Computed values

* CsLiMn₃O₆ (space group C2): DFT-PBEsol ⟨dNN⟩ (Cs site, 6-fold coordination) 2.822 Å